Within HSE06, C on Al's site next to La on Al's site in alpha-Al2O3 in R-3c (charge -2, spin 1/2, about C1 symmetry, nucleus: O with 4 Al at 1.84 to 1.99 Å, 2.37 Å from the atom with the most spin) is found to have a net p spin on the atom (in its PAW sphere) of 0.026 electrons.